## uncovered (111) face of copper, surface Cu atom (bonded to H and 9 Cu, and to Si of the adsorbate; 0.1 Å above the adsorbate-free surface's top heavy atom) beside reacted SiHCl3 (split into Cl2HSi (on Cu) and Cl (on Cu)), adsorption density 1.14 nm⁻²
r2SCAN on r2SCAN+rVV10 geometries results
remark: other products may be lower
Bader charge of Cu (ground state): 0.04 e
Bader charge of Cu (with the core hole, counting its charge): 0.56 e